Computed values

formula	symmetry	system	theory	result
Heusler LuCu2In	Fm-3m	Zn substituting for In, 1 in 8	DFT (PBE)	substitution energy 0.43 eV
TaFeSe4	Cm, #8	-	PBE+D3(BJ)	volume 19.7 Å³/atom
Al6MoTi	P-1, #2	-	DFT (PBE)	calculated band gap 0.00 eV
PZT 60/40	Cm, #8	-	r²SCANh	calculated widest gap near the Fermi level 3.808 eV; calculated gap between filled and empty levels 3.808 eV
CsCl-type OsTi	-	neutral V_{Os}, supercell of 32 atoms, under osmium-rich conditions	DFT (PBE)	formation energy 2.51 eV
Ce2NAs	R-3m	(11-20) surface, 3.8 Å film	r2SCAN meta-GGA	work function 2.35 eV
TaAgS3	Pnma, #62	-	DFT (PBEsol)	lattice constant a 10.03 Å; lattice constant b 3.502 Å; lattice constant c 12.27 Å
LaIn3	Pm-3m	Sb substituting for In, 8.33% Sb	DFT (PBE)	density of states within about 0.4 eV of the Fermi level 0.521 states/eV per atom